{"formula": "NaInSe2", "sg": "No. 166", "case": "n-type carriers", "xc": "r2SCAN with spin–orbit coupling", "Seebeck coefficient at 900 K and a carrier concentration of 1e+18 cm⁻³ [μV/K]": -615, "Seebeck coefficient at 900 K and a carrier concentration of 1e+19 cm⁻³ [μV/K]": -418, "Seebeck coefficient at 900 K and a carrier concentration of 1e+20 cm⁻³ [μV/K]": -228, "Seebeck coefficient at 900 K and a carrier concentration of 1e+21 cm⁻³ [μV/K]": -83}
{"formula": "CaGaGe", "sg": "No. 194", "case": "hole carriers", "xc": "HSE06 with spin–orbit coupling", "Seebeck coefficient at 900 K and a carrier concentration of 1e+18 cm⁻³ [μV/K]": -43, "Seebeck coefficient at 900 K and a carrier concentration of 1e+19 cm⁻³ [μV/K]": -43, "Seebeck coefficient at 900 K and a carrier concentration of 1e+20 cm⁻³ [μV/K]": -42, "Seebeck coefficient at 900 K and a carrier concentration of 1e+21 cm⁻³ [μV/K]": -24}
{"formula": "AgAlP2Se6", "sg": "No. 5", "case": "n-type carriers", "xc": "r2SCAN with spin–orbit coupling", "Seebeck coefficient at 900 K and a carrier concentration of 1e+18 cm⁻³ [μV/K]": -580, "Seebeck coefficient at 900 K and a carrier concentration of 1e+19 cm⁻³ [μV/K]": -386, "Seebeck coefficient at 900 K and a carrier concentration of 1e+20 cm⁻³ [μV/K]": -227, "Seebeck coefficient at 900 K and a carrier concentration of 1e+21 cm⁻³ [μV/K]": -126}
{"formula": "Cu2CdSnTe2Se2", "sg": "No. 42", "case": "hole carriers", "xc": "r2SCAN with spin–orbit coupling", "remark": "The undoped crystal's own electrons and holes change the coefficient by 10 μV/K or more up to 10¹⁹ per cm³ at 300 K, up to 10²⁰ at 600 K and up to 10²⁰ at 900 K, and the second set's often at heavier doping and lower temperature too. Those values, of which some even have their sign reversed, hang on the overlap, and on giving electrons and holes the same relaxation time. r2SCAN can close a real gap. HSE06 gives these bands a gap of 0.39 eV", "Seebeck coefficient at 900 K and a carrier concentration of 1e+18 cm⁻³ [μV/K]": -31, "Seebeck coefficient at 900 K and a carrier concentration of 1e+19 cm⁻³ [μV/K]": -18, "Seebeck coefficient at 900 K and a carrier concentration of 1e+20 cm⁻³ [μV/K]": 102, "Seebeck coefficient at 900 K and a carrier concentration of 1e+21 cm⁻³ [μV/K]": 127}
{"formula": "InNbB2O6", "sg": "No. 31", "case": "n-type carriers", "xc": "r2SCAN with spin–orbit coupling", "Seebeck coefficient at 900 K and a carrier concentration of 1e+18 cm⁻³ [μV/K]": -688, "Seebeck coefficient at 900 K and a carrier concentration of 1e+19 cm⁻³ [μV/K]": -490, "Seebeck coefficient at 900 K and a carrier concentration of 1e+20 cm⁻³ [μV/K]": -301, "Seebeck coefficient at 900 K and a carrier concentration of 1e+21 cm⁻³ [μV/K]": -150}
{"formula": "C6H12CaO14P2", "sg": "No. 2", "case": "hole carriers", "xc": "HSE06 with spin–orbit coupling", "remark": "The holes are so heavy that they may hop rather than move in bands, which the calculation assumes", "Seebeck coefficient at 900 K and a carrier concentration of 1e+18 cm⁻³ [μV/K]": 809, "Seebeck coefficient at 900 K and a carrier concentration of 1e+19 cm⁻³ [μV/K]": 611, "Seebeck coefficient at 900 K and a carrier concentration of 1e+20 cm⁻³ [μV/K]": 412, "Seebeck coefficient at 900 K and a carrier concentration of 1e+21 cm⁻³ [μV/K]": 207}
{"formula": "elpasolite cesium sodium lanthanum chloride", "sg": "No. 225", "case": "n-type carriers", "xc": "r2SCAN with spin–orbit coupling", "remark": "The electrons are so heavy that they may hop rather than move in bands, which the calculation assumes", "Seebeck coefficient at 900 K and a carrier concentration of 1e+18 cm⁻³ [μV/K]": -985, "Seebeck coefficient at 900 K and a carrier concentration of 1e+19 cm⁻³ [μV/K]": -794, "Seebeck coefficient at 900 K and a carrier concentration of 1e+20 cm⁻³ [μV/K]": -597, "Seebeck coefficient at 900 K and a carrier concentration of 1e+21 cm⁻³ [μV/K]": -398}
{"formula": "zinc(II) sulfide", "sg": "No. 156", "case": "hole carriers", "xc": "r2SCAN with spin–orbit coupling", "Seebeck coefficient at 900 K and a carrier concentration of 1e+18 cm⁻³ [μV/K]": 724, "Seebeck coefficient at 900 K and a carrier concentration of 1e+19 cm⁻³ [μV/K]": 526, "Seebeck coefficient at 900 K and a carrier concentration of 1e+20 cm⁻³ [μV/K]": 330}
{"formula": "BaLaAuS3", "sg": "Cmcm", "case": "holes", "xc": "r2SCAN with spin–orbit coupling", "Seebeck coefficient at 900 K and a carrier concentration of 1e+18 cm⁻³ [μV/K]": 732, "Seebeck coefficient at 900 K and a carrier concentration of 1e+19 cm⁻³ [μV/K]": 534, "Seebeck coefficient at 900 K and a carrier concentration of 1e+20 cm⁻³ [μV/K]": 340, "Seebeck coefficient at 900 K and a carrier concentration of 1e+21 cm⁻³ [μV/K]": 173}
{"formula": "alpha-bismuth trioxide", "case": "hole carriers", "xc": "r2SCAN with spin–orbit coupling", "Seebeck coefficient at 900 K and a carrier concentration of 1e+18 cm⁻³ [μV/K]": 762, "Seebeck coefficient at 900 K and a carrier concentration of 1e+19 cm⁻³ [μV/K]": 564, "Seebeck coefficient at 900 K and a carrier concentration of 1e+20 cm⁻³ [μV/K]": 367, "Seebeck coefficient at 900 K and a carrier concentration of 1e+21 cm⁻³ [μV/K]": 185}
{"formula": "cuprous thiocyanate", "sg": "No. 186", "case": "n-type carriers", "xc": "r2SCAN with spin–orbit coupling", "Seebeck coefficient at 900 K and a carrier concentration of 1e+18 cm⁻³ [μV/K]": -764, "Seebeck coefficient at 900 K and a carrier concentration of 1e+19 cm⁻³ [μV/K]": -565, "Seebeck coefficient at 900 K and a carrier concentration of 1e+20 cm⁻³ [μV/K]": -367, "Seebeck coefficient at 900 K and a carrier concentration of 1e+21 cm⁻³ [μV/K]": -174}
{"formula": "GaAsO4", "sg": "C2221", "case": "holes", "xc": "r2SCAN with spin–orbit coupling", "remark": "The holes are so heavy that they may hop rather than move in bands, which the calculation assumes", "Seebeck coefficient at 900 K and a carrier concentration of 1e+18 cm⁻³ [μV/K]": 872, "Seebeck coefficient at 900 K and a carrier concentration of 1e+19 cm⁻³ [μV/K]": 674, "Seebeck coefficient at 900 K and a carrier concentration of 1e+20 cm⁻³ [μV/K]": 476, "Seebeck coefficient at 900 K and a carrier concentration of 1e+21 cm⁻³ [μV/K]": 278}
{"formula": "LaBi5O9", "sg": "Cm", "case": "holes", "xc": "HSE06 with spin–orbit coupling", "Seebeck coefficient at 900 K and a carrier concentration of 1e+18 cm⁻³ [μV/K]": 734, "Seebeck coefficient at 900 K and a carrier concentration of 1e+19 cm⁻³ [μV/K]": 536, "Seebeck coefficient at 900 K and a carrier concentration of 1e+20 cm⁻³ [μV/K]": 336, "Seebeck coefficient at 900 K and a carrier concentration of 1e+21 cm⁻³ [μV/K]": 126}
{"formula": "perovskite barium hafnium sulfide", "case": "hole carriers", "xc": "HSE06 with spin–orbit coupling", "Seebeck coefficient at 900 K and a carrier concentration of 1e+18 cm⁻³ [μV/K]": 787, "Seebeck coefficient at 900 K and a carrier concentration of 1e+19 cm⁻³ [μV/K]": 588, "Seebeck coefficient at 900 K and a carrier concentration of 1e+20 cm⁻³ [μV/K]": 392, "Seebeck coefficient at 900 K and a carrier concentration of 1e+21 cm⁻³ [μV/K]": 208}
{"formula": "Lu3NbO7", "sg": "No. 2", "case": "n-type carriers", "xc": "r2SCAN with spin–orbit coupling", "Seebeck coefficient at 900 K and a carrier concentration of 1e+18 cm⁻³ [μV/K]": -772, "Seebeck coefficient at 900 K and a carrier concentration of 1e+19 cm⁻³ [μV/K]": -573, "Seebeck coefficient at 900 K and a carrier concentration of 1e+20 cm⁻³ [μV/K]": -376, "Seebeck coefficient at 900 K and a carrier concentration of 1e+21 cm⁻³ [μV/K]": -183}
{"formula": "YSc5N6", "sg": "C2/m", "case": "holes", "xc": "r2SCAN with spin–orbit coupling", "remark": "The undoped crystal's own electrons and holes change the coefficient by 10 μV/K or more up to 10¹⁹ per cm³ at 600 K and up to 10²⁰ at 900 K, and the second set's often at heavier doping and lower temperature too. Those values, of which some even have their sign reversed, hang on the gap, and on giving electrons and holes the same relaxation time. r2SCAN usually makes a gap too narrow. HSE06 gives these bands a gap of 0.94 eV", "Seebeck coefficient at 900 K and a carrier concentration of 1e+18 cm⁻³ [μV/K]": -83, "Seebeck coefficient at 900 K and a carrier concentration of 1e+19 cm⁻³ [μV/K]": 71, "Seebeck coefficient at 900 K and a carrier concentration of 1e+20 cm⁻³ [μV/K]": 247, "Seebeck coefficient at 900 K and a carrier concentration of 1e+21 cm⁻³ [μV/K]": 103}